When wurtzite GaN doped with Sc (41.7% of all cation sites), with the dopants restricted to alternating c-planes (Ga28Sc20N48 cell at its equilibrium lattice parameters) is calculated with r2SCAN+rVV10, the average AIM (Bader) charge of Sc is 1.88 e, the average AIM (Bader) charge of Ga is 1.63 e and the average AIM (Bader) charge of N is -1.73 e. We ran r2SCAN+rVV10 on wurtzite GaN with 33.3% Sc on the cation sublattice, the Sc atoms filling neighboring basal planes in turn (Ga32Sc16N48 cell at its equilibrium lattice parameters) and found that its average AIM (Bader) charge of Sc is 1.86 e, its average AIM (Bader) charge of Ga is 1.65 e and its average AIM (Bader) charge of N is -1.72 e.